| formula | symmetry | system | functional | remark | result |
|---|---|---|---|---|---|
| Mg2BrCl3 | C2/m | two-dimensional structure, 2 ML | r²SCAN+rVV10 | - | ionisation energy 8.22 eV |
| TiW5 (010) | Cmmm | film 6.7 angstroms in thickness | PBEsol | doubtful: it includes the strain energy of another functional's geometry | surface formation energy 3.67 J/m² |
| MoAl5 | R-3c | - | r²SCAN | - | D(E) averaged from about 0.4 eV below to about 0.4 eV above EF 0.228 states/eV per atom |
| CaScPt4 | F-43m | substitutional titanium on the calcium site, on 1 of 4 sublattice sites | PBEsol | - | D(E) averaged from about 0.4 eV below to about 0.4 eV above EF 0.673 states/eV per atom |
| TiSn3S7Se | Cm | - | PBEsol | doubtful: it includes the strain energy of another functional's geometry | formation energy from the elements -0.63 eV/atom |
| TaTi3Si4 | Pmmm | neutral titanium-on-tantalum antisite defect, supercell of 32 atoms | PBE | - | D(E) averaged from about 0.4 eV below to about 0.4 eV above EF 0.592 states/eV per atom |
| MgZn3S2Se2 | P3m1 | - | HSE06@PBE | - | theoretical widest gap in the density of states around EF 2.595 eV; theoretical ε(lowest unoccupied) − ε(highest occupied) 2.595 eV |
| TaRuCo2 | P4/mmm | neutral ruthenium-on-tantalum antisite defect, supercell of 32 atoms | PBEsol | - | D(E) averaged from about 0.4 eV below to about 0.4 eV above EF 1.087 states/eV per atom |
| Na2PtH4 | I4/mmm | - | r²SCAN | doubtful | hole effective mass mh* harmonically averaged over directions 2.382 mₑ |
| RbYOS | Pmm2 | P substituting for S, 1 in 8 | PBE | doubtful: it includes the strain energy of another functional's geometry | ΔE_sub 2.54 eV |
| Ge5Si3 | P3m1 | - | HSE06@PBE | - | theoretical widest gap in the density of states around EF 0.901 eV; theoretical ε(lowest unoccupied) − ε(highest occupied) 0.901 eV |
| Mn2NbVO7 | Cm | - | MACE-MPA-0 (machine-learned potential) | - | average volume per atom 14.2 Å³ per atom |